Task: estimate the PBEsol on HSE06 geometries result for a nearest-neighbor Ge_Si–Oᵢ pair in α-quartz SiO₂ (space group P3₂21) (charge +1, spin 1/2, about C1 symmetry, nucleus: O with 2 Si at 1.59 to 1.63 Å, 3.17 Å from the atom with the most spin).
Answer: isotropic ¹⁷O hyperfine constant A_iso -7.10 MHz, anisotropic ¹⁷O hyperfine coupling constant b (A∥ = a + 2b) -6.55 MHz, oxygen-17 quadrupole coupling constant (QCC) -4.54 MHz and Voronoi atomic spin population ρ 0.038 electrons